DFT results

Calculations on Ni2B [I4/mcm] (6 GPa) with PBEsol+DMFT yield a largest persistent d-electron local moment in the paramagnet of 0.076 Bohr magnetons, a largest unscreened (instantaneous) d-shell local moment of 1.036 Bohr magnetons and a quasiparticle mass renormalization of 1.349. With PBEsol+DMFT, we obtain for Sn2TiS3Se3 [P3m1] a largest persistent d-electron local moment in the paramagnet of 0.029 Bohr magnetons and a largest unscreened (instantaneous) d-shell local moment of 1.426 Bohr magnetons. Calculations on Ni2Ag3 [R-3m] with PBEsol+DMFT yield a largest persistent d-electron local moment in the paramagnet of 0.474 Bohr magnetons, a largest unscreened (instantaneous) d-shell local moment of 1.018 Bohr magnetons and a quasiparticle mass renormalization of 3.072. Calculations on V2CrW3Pt6 [C2/m] with PBEsol+DMFT (remark: not the ground state) yield a largest persistent d-electron local moment in the paramagnet of 1.382 Bohr magnetons, a largest unscreened (instantaneous) d-shell local moment of 2.463 Bohr magnetons and a quasiparticle mass renormalization of 1.542. With PBEsol+DMFT, we obtain for MgVI4 [R-3m] a largest persistent d-electron local moment in the paramagnet of 3.024 Bohr magnetons and a largest unscreened (instantaneous) d-shell local moment of 3.115 Bohr magnetons. With PBEsol+DMFT, we obtain for VMnIrNi [Pmmm] (+1% uniaxial strain parallel to [100]) a largest persistent d-electron local moment in the paramagnet of 2.292 Bohr magnetons and a largest unscreened (instantaneous) d-shell local moment of 2.899 Bohr magnetons. Calculations on V2Fe3Al [P4/mmm] with PBEsol+DMFT yield a largest persistent d-electron local moment in the paramagnet of 0.789 Bohr magnetons, a largest unscreened (instantaneous) d-shell local moment of 1.845 Bohr magnetons and a quasiparticle mass renormalization of 1.772. With PBEsol+DMFT, we obtain for NbRu [Pmmn] a largest persistent d-electron local moment in the paramagnet of 0.138 Bohr magnetons, a largest unscreened (instantaneous) d-shell local moment of 1.732 Bohr magnetons and a quasiparticle mass renormalization of 1.160.